| compound | case | functional | remark | result |
|---|---|---|---|---|
| underdense amorphous InGaZnO₄ of density 4.75 g/cm³ | Ga atom (with a share of the trapped electrons; neighbours O at 1.82, 1.85 and 1.88 Å; nearest metal In at 2.65 Å; 1.9 Å from the defect) at an O vacancy holding one H (charge -1; as H on metal; the missing O was bonded to 2 In and 1 Ga; nearest metals Ga at 1.9 Å, In at 2.0 Å, In at 2.2 Å, Zn at 3.3 Å and Zn at 3.4 Å) | r2SCAN ΔSCF | not checked against measurements; a learned potential made the glass; the structure isn't a minimum in HSE06; metals trap two of the electrons, and in HSE06 such forms are almost never as stable as charge +1; without the cell's charged background, about 0.2 eV higher per unit of positive charge | XPS chemical shift ΔE_b of the Ga 2p level relative to its mean in the defect-free film -0.70 eV |
| beta-gallia | complex formed by tin at the gallium position and an oxygen self-interstitial, charge -1, on the O site with 3 Ga at 1.84 to 1.94 Å and the Ga site with 6 O at 1.94 to 2.07 Å, atom: Ga with 5 O at 1.86 to 1.96 Å, 2.0 Å from the defect | PBEsol ΔSCF on r2SCAN geometries | such values missed their lab check, which had only other elements | Ga 2p core-level shift relative to the same site in the perfect crystal -0.68 eV; Ga 2p BE shift referenced to the mean over Ga sites in the pristine host -0.61 eV |